amorphous Ga-Zn-O with Ga:Zn = 2:1, Ga atom (bonded to 4 O; 2.94 Å from the defect) at interstitial H (charge -1; as a hydroxyl; nearest metals Ga at 2.4 Å, Zn at 2.5 Å, Zn at 2.6 Å, Zn at 2.6 Å and Ga at 2.7 Å) by r2SCAN meta-GGA (remark: such values missed their lab check; a learned potential made the glass; metals trap two of the electrons; includes a lasting rearrangement of the glass) => NQCC C_Q for Ga-71 15.3 MHz, quadrupole asymmetry parameter η 0.76
amorphous In-Ga-Zn oxide (In:Ga:Zn = 3:2:1), Ga atom (bonded to 4 O; 3.49 Å from the defect) at an O vacancy (charge +2; the missing O was bonded to 1 In, 1 Ga and 1 Zn; nearest metals Ga at 2.2 Å, In at 2.5 Å, Zn at 2.6 Å, In at 3.1 Å and Ga at 3.5 Å) by LAK on r2SCAN geometries (remark: such values missed their lab check; a learned potential made the glass) => NQCC C_Q for Ga-71 -23.5 MHz
amorphous In-Ga-Zn-O (In:Ga:Zn = 1:4:1), Ga atom (bonded to 4 O at 1.82 to 1.89 Å) (the lower in coupling of 2 such), defect-free quenched configuration #6 by HSE06 on r2SCAN geometries (remark: such values missed their lab check; a learned potential made the glass) => NQCC C_Q for Ga-71 -22.6 MHz
amorphous Ga-Zn-O with Ga:Zn = 5:1, Ga atom (bonded to 4 O; to 5 O without the defect; 2.44 Å from the defect) at an O vacancy (charge +2; the missing O was bonded to 2 Ga and 1 Zn; nearest metals Zn at 2.2 Å, Ga at 2.4 Å, Ga at 2.9 Å, Zn at 3.3 Å and Ga at 3.3 Å) by LAK on r2SCAN geometries (remark: such values missed their lab check; a learned potential made the glass; includes a lasting rearrangement of the glass) => NQCC C_Q for Ga-71 16.1 MHz
amorphous In-Ga-O with In:Ga = 1:5, Ga atom (bonded to 4 O; 4.00 Å from the defect) at an O vacancy (charge +2; the missing O was bonded to 1 In and 2 Ga; nearest metals Ga at 2.1 Å, Ga at 2.3 Å, In at 2.4 Å, Ga at 3.1 Å and Ga at 3.2 Å) by r2SCAN meta-GGA (remark: such values missed their lab check; a learned potential made the glass; includes a lasting rearrangement of the glass) => NQCC C_Q for Ga-71 -12.8 MHz, quadrupole asymmetry parameter η 0.28
Ga2O3 in the amorphous state, Ga atom (bonded to 4 O; 3.15 Å from the defect) at an O vacancy holding one H (charge -1; as H on metal; the missing O was bonded to 3 Ga; nearest metals Ga at 1.7 Å, Ga at 1.9 Å, Ga at 2.1 Å, Ga at 3.1 Å and Ga at 3.3 Å) by r2SCAN meta-GGA (remark: such values missed their lab check; a learned potential made the glass; metals trap two of the electrons; includes a lasting rearrangement of the glass) => NQCC C_Q for Ga-71 18.4 MHz, quadrupole asymmetry parameter η 0.83
amorphous In-Ga-Zn-O (In:Ga:Zn = 2:3:1), Ga atom (bonded to 4 O; 3.52 Å from the defect) at an O vacancy (charge +2; the missing O was bonded to 1 In and 2 Ga; nearest metals In at 2.0 Å, Ga at 2.3 Å, Ga at 2.5 Å, Ga at 3.5 Å and Ga at 3.7 Å) by HSE06 on r2SCAN geometries (remark: such values missed their lab check; a learned potential made the glass; includes a lasting rearrangement of the glass) => NQCC C_Q for Ga-71 -9.1 MHz
amorphous In-Ga-O with In:Ga = 1:2, Ga atom (bonded to 4 O; 2.94 Å from the defect) at interstitial H (charge -1; as H on metal; nearest metals In at 1.8 Å, In at 2.0 Å, Ga at 2.7 Å, Ga at 2.9 Å and Ga at 3.0 Å) by LAK on r2SCAN geometries (remark: such values missed their lab check; a learned potential made the glass; usually not the lowest form at this charge) => NQCC C_Q for Ga-71 15.8 MHz